Simulation summary

compound	system	method	remark	calculated centroid of the minority-spin Sb p-derived in-gap level, measured from the valence band maximum [eV]	calculated bottom of the minority-spin Sb p level in the gap above the valence band edge [eV]	calculated minority-spin Sb p gap-level top, E − E_VBM [eV]	percent occupancy of the minority-spin Sb p level in the forbidden gap [%]	minority-spin Sb p gap-level weight on Sb [%]
ZnSe:Sb (F-43m, [Sb] = 1.4×10²¹ cm⁻³, 6.25% of the Se sublattice)	periodic neutral impurities, r2SCAN lattice of the undoped host, spin-orbit coupling neglected	TASK on r2SCAN geometries	not checked against measurements; its carriers are neither clearly free nor bound; the valence band edge is ill-defined	0.31	0.07	0.59	78	40